DFT results

BaNd<sub>2</sub>PdO<sub>5</sub> (P4/mbm) by G0W0 from r2SCAN (remark: 4f levels left out) => smallest direct energy gap from single-shot GW with r²SCAN orbitals and eigenvalues 4.32 eV, direct QP gap minus fundamental QP gap (G_0W_0 from r2SCAN) 0.09 eV
Y<sub>7</sub>Bi<sub>3</sub>O<sub>10</sub>Cl<sub>10</sub> (Pm), start: r²SCAN by G0W0 from r2SCAN => smallest direct energy gap from single-shot GW with r²SCAN orbitals and eigenvalues 5.72 eV, direct QP gap minus fundamental QP gap (G_0W_0 from r2SCAN) 0.01 eV
LiCuSc<sub>2</sub>Se<sub>4</sub> (Pm), start: r²SCAN by G0W0 from r2SCAN => smallest direct energy gap from single-shot GW with r²SCAN orbitals and eigenvalues 2.12 eV, direct QP gap minus fundamental QP gap (G_0W_0 from r2SCAN) 0.26 eV
La<sub>3</sub>YS<sub>6</sub> (P2<sub>1</sub>/m), start: r²SCAN by G0W0 from r2SCAN => smallest direct energy gap from single-shot GW with r²SCAN orbitals and eigenvalues 1.99 eV, direct QP gap minus fundamental QP gap (G_0W_0 from r2SCAN) 0.00 eV
Sr<sub>3</sub>SbBO<sub>3</sub> (P6<sub>3</sub>/mmc), start: r²SCAN by G0W0 from r2SCAN => smallest direct energy gap from single-shot GW with r²SCAN orbitals and eigenvalues 3.78 eV, direct QP gap minus fundamental QP gap (G_0W_0 from r2SCAN) 0.05 eV
spinel Y<sub>2</sub>CdSe<sub>4</sub> (Fd-3m), start: r²SCAN by G0W0 from r2SCAN => smallest direct energy gap from single-shot GW with r²SCAN orbitals and eigenvalues 2.02 eV, direct QP gap minus fundamental QP gap (G_0W_0 from r2SCAN) 0.00 eV
RbHfAsS (P2<sub>1</sub>/m), start: r²SCAN by G0W0 from r2SCAN => smallest direct energy gap from single-shot GW with r²SCAN orbitals and eigenvalues 1.11 eV, direct QP gap minus fundamental QP gap (G_0W_0 from r2SCAN) 0.00 eV
Hf<sub>2</sub>TiS<sub>6</sub> (P-3m1), start: r²SCAN by G0W0 from r2SCAN => smallest direct energy gap from single-shot GW with r²SCAN orbitals and eigenvalues 1.50 eV, direct QP gap minus fundamental QP gap (G_0W_0 from r2SCAN) 0.04 eV